When gaseous Hdmae (name: 2-dimethylaminoethanol) is calculated with binary-encounter-Bethe (BEB) theory on G0W0 levels//ωB97X-D3(BJ) (remark: not checked against measurements), the ⟨σ_ion v⟩ for Maxwellian electrons at kT_e = 2 eV is 3.2e-16 m³/s, the ⟨σ_ion v⟩ for Maxwellian electrons at kT_e = 3 eV is 2.6e-15 m³/s, the ⟨σ_ion v⟩ for Maxwellian electrons at kT_e = 5 eV is 1.8e-14 m³/s and the ⟨σ_ion v⟩ for Maxwellian electrons at kT_e = 10 eV is 1e-13 m³/s.

When gaseous MoCl2(OEt) (name: dichloro(ethoxo)molybdenum) is calculated with binary-encounter-Bethe (BEB) theory on G0W0 levels//ωB97X-D3(BJ) (remark: not checked against measurements), the ⟨σ_ion v⟩ for Maxwellian electrons at kT_e = 2 eV is 5.3e-16 m³/s, the ⟨σ_ion v⟩ for Maxwellian electrons at kT_e = 3 eV is 4.2e-15 m³/s, the ⟨σ_ion v⟩ for Maxwellian electrons at kT_e = 5 eV is 2.7e-14 m³/s and the ⟨σ_ion v⟩ for Maxwellian electrons at kT_e = 10 eV is 1.4e-13 m³/s.

When gaseous BOCl2 (name: dichlorooxoboron) is calculated with binary-encounter-Bethe (BEB) theory on G0W0 levels//ωB97X-D3(BJ) (remark: not checked against measurements), the ⟨σ_ion v⟩ for Maxwellian electrons at kT_e = 2 eV is 9.2e-17 m³/s, the ⟨σ_ion v⟩ for Maxwellian electrons at kT_e = 3 eV is 1.1e-15 m³/s, the ⟨σ_ion v⟩ for Maxwellian electrons at kT_e = 5 eV is 9.2e-15 m³/s and the ⟨σ_ion v⟩ for Maxwellian electrons at kT_e = 10 eV is 5.6e-14 m³/s.

We ran binary-encounter-Bethe (BEB) theory on G0W0 levels//ωB97X-D3(BJ) on gaseous SiEtF2 (name: ethyldifluorosilicon) (remark: not checked against measurements) and found that its ⟨σ_ion v⟩ for Maxwellian electrons at kT_e = 2 eV is 1.7e-16 m³/s, its ⟨σ_ion v⟩ for Maxwellian electrons at kT_e = 3 eV is 1.5e-15 m³/s, its ⟨σ_ion v⟩ for Maxwellian electrons at kT_e = 5 eV is 1.1e-14 m³/s and its ⟨σ_ion v⟩ for Maxwellian electrons at kT_e = 10 eV is 6.3e-14 m³/s.

When gaseous Al(EtCp)Me (name: (ethylcyclopentadienyl)(methyl)aluminium) is calculated with binary-encounter-Bethe (BEB) theory on G0W0 levels//ωB97X-D3(BJ) (remark: not checked against measurements), the ⟨σ_ion v⟩ for Maxwellian electrons at kT_e = 2 eV is 1.8e-15 m³/s, the ⟨σ_ion v⟩ for Maxwellian electrons at kT_e = 3 eV is 9.1e-15 m³/s, the ⟨σ_ion v⟩ for Maxwellian electrons at kT_e = 5 eV is 4.5e-14 m³/s and the ⟨σ_ion v⟩ for Maxwellian electrons at kT_e = 10 eV is 2e-13 m³/s.

We ran binary-encounter-Bethe (BEB) theory on G0W0 levels//ωB97X-D3(BJ) on gaseous ZnMe(OtBu) (name: (tert-butoxo)(methyl)zinc) (remark: not checked against measurements) and found that its ⟨σ_ion v⟩ for Maxwellian electrons at kT_e = 2 eV is 3.8e-16 m³/s, its ⟨σ_ion v⟩ for Maxwellian electrons at kT_e = 3 eV is 3.3e-15 m³/s, its ⟨σ_ion v⟩ for Maxwellian electrons at kT_e = 5 eV is 2.3e-14 m³/s and its ⟨σ_ion v⟩ for Maxwellian electrons at kT_e = 10 eV is 1.3e-13 m³/s.

We ran binary-encounter-Bethe (BEB) theory on G0W0 levels//ωB97X-D3(BJ) on gaseous Nb(O)H2 (name: dihydridooxoniobium) (remark: not checked against measurements) and found that its ⟨σ_ion v⟩ for Maxwellian electrons at kT_e = 2 eV is 3.2e-16 m³/s, its ⟨σ_ion v⟩ for Maxwellian electrons at kT_e = 3 eV is 2.3e-15 m³/s, its ⟨σ_ion v⟩ for Maxwellian electrons at kT_e = 5 eV is 1.3e-14 m³/s and its ⟨σ_ion v⟩ for Maxwellian electrons at kT_e = 10 eV is 6.2e-14 m³/s.

When gaseous AsCl2(NCO) (name: dichloro(isocyanato)arsine) is calculated with binary-encounter-Bethe (BEB) theory on G0W0 levels//ωB97X-D3(BJ) (remark: not checked against measurements), the ⟨σ_ion v⟩ for Maxwellian electrons at kT_e = 2 eV is 2.3e-16 m³/s, the ⟨σ_ion v⟩ for Maxwellian electrons at kT_e = 3 eV is 2.3e-15 m³/s, the ⟨σ_ion v⟩ for Maxwellian electrons at kT_e = 5 eV is 1.7e-14 m³/s and the ⟨σ_ion v⟩ for Maxwellian electrons at kT_e = 10 eV is 9.5e-14 m³/s.

When gaseous Ta(O)H2 (name: dihydridooxotantalum) is calculated with binary-encounter-Bethe (BEB) theory on G0W0 levels//ωB97X-D3(BJ) (remark: not checked against measurements), the ⟨σ_ion v⟩ for Maxwellian electrons at kT_e = 2 eV is 3e-16 m³/s, the ⟨σ_ion v⟩ for Maxwellian electrons at kT_e = 3 eV is 2.2e-15 m³/s, the ⟨σ_ion v⟩ for Maxwellian electrons at kT_e = 5 eV is 1.3e-14 m³/s and the ⟨σ_ion v⟩ for Maxwellian electrons at kT_e = 10 eV is 6e-14 m³/s.

When gaseous pyrrolidine is calculated with binary-encounter-Bethe (BEB) theory on G0W0 levels//ωB97X-D3(BJ) (remark: not checked against measurements), the ⟨σ_ion v⟩ for Maxwellian electrons at kT_e = 2 eV is 3e-16 m³/s, the ⟨σ_ion v⟩ for Maxwellian electrons at kT_e = 3 eV is 2.5e-15 m³/s, the ⟨σ_ion v⟩ for Maxwellian electrons at kT_e = 5 eV is 1.7e-14 m³/s and the ⟨σ_ion v⟩ for Maxwellian electrons at kT_e = 10 eV is 9.1e-14 m³/s.

We ran binary-encounter-Bethe (BEB) theory on G0W0 levels//ωB97X-D3(BJ) on gaseous CoEt(CO)3 (name: tricarbonyl(ethyl)cobalt) (remark: not checked against measurements) and found that its ⟨σ_ion v⟩ for Maxwellian electrons at kT_e = 2 eV is 5.5e-16 m³/s, its ⟨σ_ion v⟩ for Maxwellian electrons at kT_e = 3 eV is 3.6e-15 m³/s, its ⟨σ_ion v⟩ for Maxwellian electrons at kT_e = 5 eV is 2.1e-14 m³/s and its ⟨σ_ion v⟩ for Maxwellian electrons at kT_e = 10 eV is 1.1e-13 m³/s.

When gaseous IF3 (name: iodine trifluoride) is calculated with binary-encounter-Bethe (BEB) theory on G0W0 levels//ωB97X-D3(BJ) (remark: not checked against measurements), the ⟨σ_ion v⟩ for Maxwellian electrons at kT_e = 2 eV is 6.1e-17 m³/s, the ⟨σ_ion v⟩ for Maxwellian electrons at kT_e = 3 eV is 6.8e-16 m³/s, the ⟨σ_ion v⟩ for Maxwellian electrons at kT_e = 5 eV is 5.9e-15 m³/s and the ⟨σ_ion v⟩ for Maxwellian electrons at kT_e = 10 eV is 3.9e-14 m³/s.

When gaseous Rh(Me-amd)(C2H4) (name: (N,N'-dimethylacetamidinato)(ethylene)rhodium) is calculated with binary-encounter-Bethe (BEB) theory on G0W0 levels//ωB97X-D3(BJ) (remark: not checked against measurements), the ⟨σ_ion v⟩ for Maxwellian electrons at kT_e = 2 eV is 2.3e-15 m³/s, the ⟨σ_ion v⟩ for Maxwellian electrons at kT_e = 3 eV is 1.2e-14 m³/s, the ⟨σ_ion v⟩ for Maxwellian electrons at kT_e = 5 eV is 5.7e-14 m³/s and the ⟨σ_ion v⟩ for Maxwellian electrons at kT_e = 10 eV is 2.4e-13 m³/s.

When gaseous Te(OH)(OtBu) (name: (tert-butoxo)(hydroxo)tellurium) is calculated with binary-encounter-Bethe (BEB) theory on Hartree-Fock orbitals with an ωB97M-V threshold (remark: not checked against measurements), the ⟨σ_ion v⟩ for Maxwellian electrons at kT_e = 2 eV is 6.8e-16 m³/s, the ⟨σ_ion v⟩ for Maxwellian electrons at kT_e = 3 eV is 4.3e-15 m³/s, the ⟨σ_ion v⟩ for Maxwellian electrons at kT_e = 5 eV is 2.5e-14 m³/s and the ⟨σ_ion v⟩ for Maxwellian electrons at kT_e = 10 eV is 1.2e-13 m³/s.